Simulation summary

Sc3Al4Ge2 (P-62m) | PBEsol | volume 17.7 Å³ per atom